DFT results

Task: estimate the r²SCAN result for ZnAl2SnN4 (space group I-42m) (remark: without LO-TO splitting).
Answer: highest-frequency Γ mode without LO–TO splitting 691 1/cm

Task: estimate the PBE0 result for orthorhombic ZnLuRbF6 (space group Pnma) (remark: without LO-TO splitting).
Answer: highest-frequency Γ mode without LO–TO splitting 509 1/cm

Q: What does r²SCAN give for rhombohedral Al3O7P (space group R3m) (remark: without LO-TO splitting)?
A: The highest-frequency Γ mode without LO–TO splitting is 1193 1/cm.

Q: What does r2SCANh give for rhombohedral MoNbLiO6 (space group R3) (remark: without LO-TO splitting)?
A: The highest-frequency Γ mode without LO–TO splitting is 883 1/cm.